formula, space group, case, theory, remark, heat of formation [eV/atom]
orthorhombic Au8Ag3In2, "Cmmm, No. 65", -, r2SCAN, -, -0.1
ReO3-type calcium hexafluorozirconate, -, -, PBEsol, -, -3.8
InRhO3 perovskite, -, -, MACE-MPA-0+D3(BJ) (machine-learned potential), -, -1.3
Hf3Co6B3SiGe2, Fmm2, -, HSE06, -, -0.4
monoclinic KGaSe2, "C2/c, No. 15", -, optB88-vdW, doubtful: it includes the strain energy of another functional's geometry, -1.0
tetragonal NaAgTa2N4, "I-4, No. 82", -, PBEsol, -, -0.7
InSbSe3, Cmc21, "sheet, 1 layer", TM, doubtful: it includes the strain energy of another functional's geometry, -0.4
monoclinic Cu2Ag4Au2Al, "Cm, No. 8", -, SG4, doubtful: it includes the strain energy of another functional's geometry, -0.1